Computed values

According to DFT-HSE06, the oxygen–hafnium complex (O$_\text{i}$–Hf$_\text{Zr}$) in monoclinic zirconium oxide in #14 (charge -1, spin 1/2, about C1 symmetry, nucleus: Zr with 8 O at 2.07 to 2.33 Å, 2.11 Å from the atom with the most spin) (remark: this charge is never the stable one; the isotropic part lacks core polarization) has an axial ⁹¹Zr hyperfine coupling b (A∥ = a + 2b) of 0.37 MHz.